iridium monosilicide (space group #62), Ti impurity, element-rich limits at μ<sub>i</sub> = μ<sub>i</sub>(pure element) or where a vacancy formation energy reaches zero, other compounds neglected by RPBE on r2SCAN geometries (remark: the same calculation in r2SCAN missed its lab check; this route is in doubt) -> Ir-rich equilibrium activation enthalpy of diffusion via V_Ir, with its most stable site as the zero of energy 5.26 eV, equilibrium E<sub>a</sub> for Ir-vacancy-assisted diffusion from the ground-state site, Si-rich 3.06 eV